Simulation summary

Calculations on the initial uptake of bis(ethylbenzene)molybdenum after the inhibitor acetic acid (100 Pa; a layer with a one-molecule gap in each cell wherever it stays) on bare W(110) versus amorphous Si3N4 with 4.3 NH2 and 4.3 NH per nm² (precursor at 10 Pa) with transition-state theory on r²SCAN+rVV10 (no better than guessing on published processes) (remark: this method missed its lab check on sticking probabilities; first steps on ideal surfaces, not a film's selectivity; one patch of a glass that a learned potential made; the slab has a lower form; this approach missed its lab check on selectivity; uptake on Si3N4 is rough; uptake on W(110) is rough) yield a log10 of the ratio of the uptake rate on W(110) to that on Si₃N₄ at 150 °C of -0.9, a log10 of the ratio of the uptake rate on W(110) to that on Si₃N₄ at 250 °C of -0.7 and a log10 of the ratio of the uptake rate on W(110) to that on Si₃N₄ at 350 °C of -0.6.